Computed values

r²SCAN predicts that Zr6GaN4 (#63) has a N 2p electron count per atom (filled states) of 4.1 and a DOS-weighted average of E − EF over occupied N 2p states of -5.22 eV. r²SCAN predicts that RuNaF6 (#148) has a formation energy relative to the convex hull of 0.0 meV per atom, a cohesive energy (E_coh) of 3.91 eV atom⁻¹ and a crystallographic density Dx of 3.39 g/cc. r²SCAN+rVV10 predicts that AuHgRbSe2 (#13) has a calculated spin-orbit-corrected direct band-gap energy of 1.89 eV. r²SCAN gives SnSc4SiN (#63) a calculated energy gap of 0.00 eV.